| crystal | symmetry | system | method | surface formation energy [J/m^2] |
|---|---|---|---|---|
| tetragonal Ta5W4Pt (110) | P4/mmm | film thickness 4.6 Å | GGA-PBEsol | 2.89 |